Computed values

RPBE//r²SCAN+rVV10 predicts that the etch step *PtF3 + *F → PtF4(g) (the Pt is an adatom, and takes F from the terrace) on Pt(111) whose terrace holds 0.9 F atoms per nm² (1.07 nm² cell) (remark: not checked against measurements; its electronic state is in doubt) has a ΔE_rxn (to adsorbed products) of -0.01 eV. r²SCAN+rVV10//rev-vdW-DF2 gives the reaction Al(iPr-amd)Cl* → Al(iPr-amd)* + Cl* on Al/Ni-terminated NiAl(110) (iPr-amd: N,N'-diisopropylacetamidinate) (remark: this method puts whole depositions too far uphill) a reaction energy E_rxn, non-interacting separate adsorbates of 0.28 eV. optB88-vdW//rev-vdW-DF2 gives the surface reaction SiBr_ads + H_ads → HBr_ads + Si_ads on Mo(321) (remark: not checked against measurements) a reaction energy E_rxn, non-interacting separate adsorbates of 0.63 eV. rev-vdW-DF2 predicts that dissociation of adsorbed SiCl4 into adsorbed SiCl3 and an adsorbed Cl atom on Ni-terminated δ-Ni2Si(100) (axes b < a < c) (remark: not checked against measurements) has a reaction energy E_rxn, non-interacting separate adsorbates of -1.15 eV. r²SCAN+rVV10 gives the reaction O-H* + Mo(PhEt)2 → O-Mo(PhEt)(PhEt·H)* (Mo(PhEt)2 = bis(ethylbenzene)molybdenum) at a full inhibitor layer of acetic acid (bound by AcOH + OH* → C2H3O2* + H2O; 5.4 per nm²) on amorphous Al2O3 surface with an OH density of 7.2 nm⁻² (1.11 nm² cell) (remark: not checked against measurements; a spectator ligand has slipped on or left its metal; one patch of a glass that a learned potential made; the reference layer relaxed to a lower form; the slab has a lower form) a reaction energy to the adsorbed products, relative to the separated reactants of 2.41 eV. optB88-vdW//r²SCAN+rVV10 predicts that the reaction Ru(dmbd)(CO)3 → Ru(dmbd)(CO)2* + CO* (Ru(dmbd)(CO)3 = tricarbonyl(2,3-dimethylbutadiene)ruthenium) at a full inhibitor layer of pyridine (bound by pyridine → pyridine*; 2.5 per nm²), less one molecule per cell, on bare Ru(0001) surface (1.57 nm² cell) (remark: not checked against measurements) has a reaction energy to the adsorbed products, relative to the separated reactants of -3.64 eV. PBE0-D3(BJ) on r²SCAN+rVV10 geometries predicts that the reaction Si-C + H2O → Si-OH + H-C of one molecule with one Si-C bond in organosilicate glass (SiCOH) with CH2 as a quarter of its bridges (modelled as Si32C16O48H32) (mean over 3 typical bonds) (remark: the same calculation in r2SCAN+rVV10 missed its lab check on reaction energies; the glass is a bond-switching model) has a product-state energy with the free molecule plus empty glass as the zero of energy (negative = more stable) of -0.20 eV. r²SCAN+rVV10//rev-vdW-DF2 predicts that the WOF4 + B → WOF3 + BF reaction with all species adsorbed on W(110) (remark: this method puts whole depositions too far uphill) has a reaction energy E_rxn, non-interacting separate adsorbates of -1.08 eV.